Simulation summary

Crystal  Symmetry  Theory  Result
Sr₂Pd₂Al₃  C2/m  r²SCAN  avg. Bader vol. (Sr) 20.8 Å3; avg. Bader vol. (Pd) 32.6 Å3; avg. Bader vol. (Al) 17.1 Å3
La₂ZnRuO₆  R3̄  r²SCAN  shear modulus of elasticity 60.0 GPa; Young's modulus of elasticity 161 GPa; Poisson coefficient 0.34; volumetric mass density 7.24 g/cm3; inverse volume compressibility 172 GPa; universal anisotropy index A^U 0.12
SrEu₂V₂O₈  R3̄m  r²SCAN  energy offset ΔE to the next same-spin valence band 0.00 eV
Y₂Pd₃ZnSi₄  P4̄m2  r²SCAN  elastic modulus c11 198 GPa; elastic modulus c12 73.1 GPa; elastic modulus c13 119 GPa; elastic modulus c33 178 GPa; elastic modulus c44 50.7 GPa; elastic modulus c66 45.2 GPa
C₄S₃Cl₄  P1̄  HSE  calculated minimum direct band gap 3.03 eV; calculated electronic band gap E_g with SOC included 2.92 eV
YScAsTe  R3m  r2SCAN+rVV10  bulk modulus K 78 GPa
Zr₄MnRu₃  P4/mmm  r²SCAN  Zr 4d electron count per atom (filled states) 3.0; DOS-weighted average of E − E_F over occupied Zr 4d states -2.58 eV; Mn 3d electron count per atom (filled states) 5.7; DOS-weighted average of E − E_F over occupied Mn 3d states -2.43 eV; Ru 4d electron count per atom (filled states) 7.4; DOS-weighted average of E − E_F over occupied Ru 4d states -2.69 eV
Mg7Cu  P-6m2  r²SCAN  elastic modulus c11 80.7 GPa; elastic modulus c12 31.0 GPa; elastic modulus c13 26.3 GPa; elastic modulus c33 80.9 GPa; elastic modulus c44 28.4 GPa
Y₂ScIn  P4/mmm  r²SCAN  ħω_p 2.63 eV; √⟨v_F²⟩ 2.98 ×10⁵ m/s; ρ·λ 24.6 ×10⁻¹⁶ Ω m²; ω_p,min 2.57 eV; highest plasma frequency ω_p in any direction 2.74 eV; resistivity–mean free path product along the best axis 22.5 ×10⁻¹⁶ Ω m²
C₁₃H₁₀Cl₂O₃  P1̄  r2SCAN+rVV10  avg. Bader vol. (C) 9.7 Å3; avg. Bader vol. (H) 5.7 Å3; avg. Bader vol. (O) 16.1 Å3; avg. Bader vol. (Cl) 30.3 Å3
C₆H₂₀N₂O₉Pt  P1̄  r2SCAN+rVV10  calculated smallest same-k valence-to-conduction gap with SOC 3.27 eV
C₄H₈N₂O₂S  P1̄  r2SCAN+rVV10  m*_h (9° off [011]) 6.0 m0; m*_h (23° off [110]) 11 m0; m*_h (16° off [11̄1]) 17 m0
RbSr₂US₅  Immm  r2SCAN+rVV10  total magnetic moment per atom 0.00 μB per atom
InGaAl₂O₆  C2/c  HSE  calculated band gap E_g 3.54 eV
V₃Te₄  C2/m  r²SCAN  avg. Bader vol. (V) 12.4 Å3; avg. Bader vol. (Te) 33.6 Å3
Sr₂NiRhSn₄  Amm2  r²SCAN  principal component of the electric field gradient at the nickel site 1.72 ×10²¹ V/m²; Ni quadrupolar asymmetry parameter η_Q 0.44; absolute value of eQV_zz/h at the nickel nucleus 6.75 MHz; highest nuclear quadrupole resonance frequency of nickel 3.48 MHz; principal component of the electric field gradient at the rhodium site -3.47 ×10²¹ V/m²; Rh quadrupolar asymmetry parameter η_Q 0.26
Ra₂CrUO₆  Fm3̄m  r2SCAN+U  distance between the nearest chromium and oxygen atoms 2.05 angstrom; distance between the nearest uranium and oxygen atoms 2.16 angstrom; distance between the nearest radium and oxygen atoms 2.98 angstrom
PuBe4H12  Im-3  r²SCAN  electron effective mass for density of states calculations 4.5 m0; conduction band effective density of states N_c at room temperature 2.4e+20 per cm³; gap to the next-higher conduction band in the same spin channel 0.12 eV; m_h* 12 m0; m_dh* 11 m0; 300 K effective density of valence-band states N_V 9.4e+20 per cm³
SrZrTe₄  Cmcm  r2SCAN+rVV10  V/N 33.0 Å³/atom
Y₇Co₂Bi₂  Imm2  r²SCAN  calculated electronic band gap E_g with SOC included 0.00 eV
La₄GeBi₂  I4̄2d  r2SCAN+rVV10  ħω_p 1.32 eV; √⟨v_F²⟩ 1.83 ×10⁵ m/s; ρ·λ 57.9 ×10⁻¹⁶ Ω m²; ω_p,min 1.30 eV; highest plasma frequency ω_p in any direction 1.32 eV; resistivity–mean free path product along the best axis 56.1 ×10⁻¹⁶ Ω m²
MgPd₂PtO₆  Cmmm  r²SCAN  avg. Bader vol. (Mg) 5.1 Å3; avg. Bader vol. (Pd) 11.5 Å3; avg. Bader vol. (Pt) 16.5 Å3; avg. Bader vol. (O) 11.0 Å3
C₁₄H₈Br₂S₂  C2/c  r2SCAN+rVV10 shifted to the HSE06 gap  refractive index along the b axis at 589 nm 1.78; refractive index n for 589 nm light polarised at 35° to the c axis 2.06; n (λ = 589 nm, E at 48° to a) 2.21
Sr₃Th₃UN₈  R3̄m  r2SCAN shifted to the HSE06 gap + spin-orbit coupling  n_∞ 2.47; electronic part of the relative permittivity (ε_el) 6.12; index of refraction n for 589 nm light 2.70; long-wavelength birefringence 0.246; optical birefringence at 589 nm 0.362; direct optical absorption onset E_onset at 1 μm⁻¹ 2.30 eV